[transition-state theory on ωB97M-V//r2SCAN+rVV10] α-AlF3(01-12) with an added AlF3 monomer, ligand transfer F* + SiI(CH3)3 → I* + SiF(CH3)3, which hands I to the added Al atom (originally bonded to 5 F), 1.92 nm² slab cell (remark: r2SCAN+rVV10 missed its lab check on barriers; a higher saddle may lie on the way; a lower path may exist; the barrier may be largely the molecule's release from another site; the products lie above the transition state): lg(k/s⁻¹) at 150 °C, reactant already adsorbed = -7.5, lg(k/s⁻¹) at 250 °C, reactant already adsorbed = -3.6, lg(k/s⁻¹) at 350 °C, reactant already adsorbed = -0.9
[r2SCAN+rVV10] polar orthorhombic (Pca21) HfO2 with La on 6.25% of the cation sites and Nb on 6.25% of the cation sites, (001) film at +2% biaxial strain, one quasi-random Hf28La2Nb2O64 cell, uniform polarization reversal through the tetragonal structure (remark: not checked against measurements; the tetragonal structure is distorted): end-point energy difference of the switching path (final minus initial) at fixed dopant arrangement = -5.5 meV per formula unit, Psp (half the switching charge along c) = 43.4 μC cm⁻²
[HSE06 ΔSCF on r2SCAN+rVV10 geometries] amorphous HfO2 bearing 6.7 fluorine atoms per square nanometer, surface Hf atom (bonded to 5 O and F, and to C of the adsorbate; 3.4 Å below the adsorbate-free surface's top heavy atom) beside intact adsorbed Ru(EtCp)2, adsorbed at an areal density of 0.84/nm² (remark: its lab check passed, but had no case like this; one small patch, and a learned potential made the glass; the surface is metastable, as it has a lower form; less sure, as electrons probably drifted into a level that the hole pulls down; less sure for a transition metal in a compound): Hf 4f7/2 relative binding energy (substrate line set to zero) = 0.63 eV
[G0W0@ωB97X-D3(BJ)//ωB97X-D3(BJ)] gaseous WO2(OMe), name: methoxodioxotungsten (remark: not checked against measurements): binding energy of occupied level 1 counted down from the HOMO, degenerate levels counted once = 9.3 eV, binding energy of occupied level 2 counted down from the HOMO, degenerate levels counted once = 11.2 eV, binding energy of occupied level 3 counted down from the HOMO, degenerate levels counted once = 11.7 eV, binding energy of occupied level 4 counted down from the HOMO, degenerate levels counted once = 11.9 eV, binding energy of occupied level 5 counted down from the HOMO, degenerate levels counted once = 12.4 eV, binding energy of occupied level 6 counted down from the HOMO, degenerate levels counted once = 13.1 eV
[DFT (r2SCAN)] H_i defect in amorphous In-Hf oxide, cation ratio In:Hf = 5:1 (remark: a learned potential made the glass; the activation energy is too high, to judge by measurements on In-Ga-Zn oxides): σ(Em) for long-range migration from the deepest site, over samples, q = +1 = 0.16 eV
[DFT-PBEsol] vacancy-compensated Ga-doped Hf0.75Zr0.25O2 in the antipolar Pbca structure, 12.5% Ga on cation sites, 3.12% V_O on O sites, fully relaxed, single Hf21Zr7Ga4O62 SQS (remark: not checked against measurements): shortest pseudocubic lattice parameter = 4.987 Å, pseudocubic lattice parameter bpc, with apc ≤ bpc ≤ cpc = 5.038 Å, longest pseudocubic lattice parameter = 5.184 Å
[HSE06-D3(BJ)//r2SCAN+rVV10] H-covered InN(0001), reaction GaH(g) → GaH* (adsorption of a growth species), H on three top atoms in four, 1.30 nm² cell (remark: not checked against measurements): adsorption energy E_ads (negative if bound) = -2.58 eV
[LAK on r2SCAN geometries] amorphous 2:1:3 indium-gallium-zinc oxide, O atom (neighbours In at 2.08 Å (which has 5 O), In at 2.09 Å (4 O), In at 2.18 Å (6 O); 2.61 Å from the defect) at an O vacancy (charge 0; the missing O was bonded to 3 In and 1 Zn; nearest metals In at 1.7 Å, Zn at 1.9 Å, In at 2.5 Å, In at 2.6 Å and In at 3.2 Å) (remark: such values missed their lab check; a learned potential made the glass; includes a lasting rearrangement of the glass): NQCC C_Q for ¹⁷O = 3.39 MHz, quadrupole asymmetry parameter η = 0.62
[HSE06-D3(BJ)//r2SCAN+rVV10 with a CCSD(T) cluster correction] dried amorphous SiO2, with strained, exposed Si and 1.4 free OH per nm², reaction O-H* + SiH3(NiPr2) → O-SiH3* + HNiPr2 (first ligand exchange), 1.45 nm² cell (remark: not checked against measurements; one patch of a glass that a learned potential made): ΔE_rxn (separated reactants → separated products) = -0.90 eV, ΔE_rxn from separated reactants to products still adsorbed on the surface = -1.60 eV, gaseous product desorption energy = 0.70 eV
[PBE0-D3(BJ)/SMD//B3LYP-D4] aqueous-phase silicon–nitrogen bond scission by two HF in silicon nitride modeled as the Si(NHSiH3)F2-NHSiH3 cluster, associative reaction path, 1 M etchant as a preformed complex, 3 added explicit waters (remark: this method missed its lab check): ΔG(TS5) vs. separated reactants (2 H transfers, 25 °C) = -28.4 kJ mol⁻¹, G(fifth intermediate, adduct) − G(separated reactants) at 25 °C = -49.0 kJ mol⁻¹, Gibbs free energy of TS6 (Si-N bond cleavage) relative to the separated reactants at 25 °C = -7.2 kJ mol⁻¹, free energy of the product complex with respect to the isolated reactants at 25 °C = -69.4 kJ mol⁻¹
[DFT (r2SCAN)] diamond (C), N substitutional complexed with a S substitutional, most stable geometry for each charge state: relaxation volume in charge state +2 with the Fermi level at the valence band maximum = 9.0 Å3, relaxation volume in charge state +2 with the Fermi level at the conduction band minimum = 10.7 Å3, rate of change of the formation energy with equibiaxial tensile strain in (001), charge +2, Fermi level at the top of the valence band = -454 meV/%, lowest slope of formation energy vs. tensile strain among defect orientations, uniaxial stress along [110], charge +2, Fermi level at the valence band maximum = -285 meV/%, strain coefficient of the formation energy (tension positive) for uniaxial loading along [110] with free lateral relaxation, most positive over orientations, charge +2, Fermi level at EV = -163 meV/%
[DFT (r2SCAN)] cubic NiSi2 [Fm-3m, cubic], Zn incorporated on the Si sublattice: q_Bader(Zn) = 0.39 e, local magnetic moment on Zn = 0 Bohr magnetons, defect relaxation volume = -1.7 Å3, nearest Zn–Ni separation = 2.43 Å, nearest Zn–Si separation = 2.66 Å
[hybrid DFT (HSE06)] cubic MgZn7Se8 [F-43m, cubic], Sn incorporated on the Se sublattice, ordered alloy, 16e site, 4 Zn neighbours at a mean 2.47 Å: ZPL of the conduction-band-to-defect transition (initial charge state +1) = 1.25 eV, lattice relaxation energy for electron capture by the +1 charge state = 0.48 eV, average phonon energy for electron capture in charge state +1 = 21 meV, lower bound on the Huang–Rhys factor S for electron capture in charge state +1 = 22.9, classical barrier for nonradiative electron capture in the +1 charge state = 0.31 eV, peak emission energy Eem for electron capture at charge +1 (if radiative) = 0.77 eV
[DFT (r2SCAN)] amorphous In-Zn-O with In:Zn = 5:1, Zn atom (bonded to 3 O; to 4 O without the defect; 2.40 Å from the defect) at interstitial H (charge -1; as a hydroxyl; nearest metals Zn at 2.4 Å, In at 2.6 Å, In at 2.6 Å, In at 2.7 Å and In at 2.9 Å) (remark: such values missed their lab check; a learned potential made the glass; metals trap two of the electrons, and in HSE06 such forms are almost never as stable as charge +1; includes a lasting rearrangement of the glass): ⁶⁷Zn quadrupole coupling C_Q (eQV_zz/h) = -8.1 MHz, quadrupole asymmetry parameter η = 0.64
[DFT (r2SCAN)] amorphous 4:1:1 indium-gallium-zinc oxide, In atom (with a share of the trapped electrons; neighbours O at 2.18, 2.19, 2.23 and 2.56 Å; nearest metal In at 2.95 Å; 1.73 Å from the defect) at an O vacancy with one H 3.5 Å away (charge -1; as H on metal; the missing O was bonded to 2 In and 1 Ga; the metals nearest to the vacant site are In at 1.7 Å, In at 1.8 Å, In at 2.1 Å, In at 3.0 Å and In at 3.6 Å) (remark: such values missed their lab check, which had only other elements; a learned potential made the glass; it may ionize in a larger cell; metals trap two of the electrons, and in HSE06 such forms are almost never as stable as charge +1): QCC C_Q for In-115 = 186 MHz, quadrupole asymmetry parameter η = 0.60
[r2SCAN+rVV10//rev-vdW-DF2] Al(Me-amd)(CH3)2 adsorbed on Ni(111), Me-amd: N,N'-dimethylacetamidinate (remark: the same calculation in rev-vdW-DF2 missed its lab check on binding energies): ΔG_ads (harmonic approximation, 300 °C, 10 Pa) = -0.13 eV, ΔG_ads (harmonic approximation, 400 °C, 10 Pa) = 0.20 eV